DFT results

We ran r²SCAN on Sr2Ni2In (space group Cmmm) and found that its absorption of a small sphere in water (400 to 700 nm) is 23 μm²/μm³ and its absorption of a small sphere in water (700 to 1350 nm) is 7.4 μm²/μm³.
When Mg<sub>2</sub>TiIr<sub>3</sub> (space group Cmmm) is calculated with r²SCAN, the absorption of a small sphere in water (400 to 700 nm) is 12 μm²/μm³ and the absorption of a small sphere in water (700 to 1350 nm) is 6.1 μm²/μm³.
We ran r²SCAN on YMgPt<sub>2</sub>P<sub>2</sub> (space group P6<sub>3</sub>/mmc) and found that its absorption of a small sphere in water (400 to 700 nm) is 27 μm²/μm³ and its absorption of a small sphere in water (700 to 1350 nm) is 6.4 μm²/μm³.
When NbNi2P2 (space group P-3m1) is calculated with r²SCAN, the absorption of a small sphere in water (400 to 700 nm) is 13 μm²/μm³ and the absorption of a small sphere in water (700 to 1350 nm) is 4.8 μm²/μm³.
When Y2ScAgC (space group P4/mmm) is calculated with r²SCAN, the absorption of a small sphere in water (400 to 700 nm) is 18 μm²/μm³ and the absorption of a small sphere in water (700 to 1350 nm) is 7.9 μm²/μm³.
When TiNi<sub>6</sub>Ge (space group P4/mmm) is calculated with r²SCAN, the absorption of a small sphere in water (400 to 700 nm) is 12 μm²/μm³ and the absorption of a small sphere in water (700 to 1350 nm) is 2.1 μm²/μm³.
When Pd<sub>8</sub>Al<sub>2</sub>Sn (space group Immm) is calculated with r²SCAN, the absorption of a small sphere in water (400 to 700 nm) is 19 μm²/μm³ and the absorption of a small sphere in water (700 to 1350 nm) is 4.5 μm²/μm³.
When Rb<sub>2</sub>Au<sub>3</sub> (space group Immm) is calculated with r²SCAN, the absorption of a small sphere in water (400 to 700 nm) is 23 μm²/μm³ and the absorption of a small sphere in water (700 to 1350 nm) is 8.7 μm²/μm³.
When W<sub>2</sub>PdPt<sub>3</sub> (space group Pmm2) is calculated with r²SCAN, the absorption of a small sphere in water (400 to 700 nm) is 8.4 μm²/μm³ and the absorption of a small sphere in water (700 to 1350 nm) is 3.3 μm²/μm³.
We ran r²SCAN on MgCo<sub>3</sub>P<sub>2</sub> (space group C2/m) and found that its absorption of a small sphere in water (400 to 700 nm) is 15 μm²/μm³ and its absorption of a small sphere in water (700 to 1350 nm) is 4.7 μm²/μm³.
When hexagonal CoNiP (space group P-62m) is calculated with r²SCAN, the absorption of a small sphere in water (400 to 700 nm) is 13 μm²/μm³ and the absorption of a small sphere in water (700 to 1350 nm) is 4.2 μm²/μm³.
We ran r²SCAN on SrAgIn<sub>4</sub> (space group Cmcm) and found that its absorption of a small sphere in water (400 to 700 nm) is 13 μm²/μm³ and its absorption of a small sphere in water (700 to 1350 nm) is 2.8 μm²/μm³.
We ran r²SCAN on ScMnRu<sub>2</sub>C (space group P4/mmm) and found that its absorption of a small sphere in water (400 to 700 nm) is 9.9 μm²/μm³ and its absorption of a small sphere in water (700 to 1350 nm) is 5.2 μm²/μm³.
We ran r²SCAN on FeB-type MnB (space group Pnma) and found that its absorption of a small sphere in water (400 to 700 nm) is 14 μm²/μm³ and its absorption of a small sphere in water (700 to 1350 nm) is 3.7 μm²/μm³.
When Ca<sub>3</sub>AuO (space group Pm-3m) is calculated with r²SCAN, the absorption of a small sphere in water (400 to 700 nm) is 36 μm²/μm³ and the absorption of a small sphere in water (700 to 1350 nm) is 15 μm²/μm³.
We ran r²SCAN on SbAs<sub>3</sub> (space group Pmm2) and found that its absorption of a small sphere in water (400 to 700 nm) is 6.9 μm²/μm³ and its absorption of a small sphere in water (700 to 1350 nm) is 2.5 μm²/μm³.
We ran r²SCAN on Mg<sub>2</sub>Rh<sub>2</sub>P (space group P4/mbm) and found that its absorption of a small sphere in water (400 to 700 nm) is 17 μm²/μm³ and its absorption of a small sphere in water (700 to 1350 nm) is 8.1 μm²/μm³.
When Sc2MnRh5B2 (space group P4/mbm) is calculated with r²SCAN, the absorption of a small sphere in water (400 to 700 nm) is 14 μm²/μm³ and the absorption of a small sphere in water (700 to 1350 nm) is 4.2 μm²/μm³.
We ran r2SCAN+rVV10 on La<sub>3</sub>MgO (space group Imm2) and found that its absorption of a small sphere in water (400 to 700 nm) is 29 μm²/μm³ and its absorption of a small sphere in water (700 to 1350 nm) is 5.6 μm²/μm³.
When Ca<sub>2</sub>Rh<sub>5</sub>InB<sub>2</sub> (space group P4/mbm) is calculated with r²SCAN, the absorption of a small sphere in water (400 to 700 nm) is 18 μm²/μm³ and the absorption of a small sphere in water (700 to 1350 nm) is 7.5 μm²/μm³.
We ran r²SCAN on ScZrFe<sub>2</sub> (space group Fm-3m) and found that its absorption of a small sphere in water (400 to 700 nm) is 14 μm²/μm³ and its absorption of a small sphere in water (700 to 1350 nm) is 3.8 μm²/μm³.
When Ta<sub>2</sub>Pd (space group Fmmm) is calculated with r²SCAN, the absorption of a small sphere in water (400 to 700 nm) is 13 μm²/μm³ and the absorption of a small sphere in water (700 to 1350 nm) is 4.0 μm²/μm³.
We ran r2SCAN+rVV10 on Y<sub>2</sub>Te<sub>5</sub> (space group Cmcm) and found that its absorption of a small sphere in water (400 to 700 nm) is 20 μm²/μm³ and its absorption of a small sphere in water (700 to 1350 nm) is 3.3 μm²/μm³.
We ran r²SCAN on RhO2 (space group Pa-3) and found that its absorption of a small sphere in water (400 to 700 nm) is 11 μm²/μm³ and its absorption of a small sphere in water (700 to 1350 nm) is 9.9 μm²/μm³.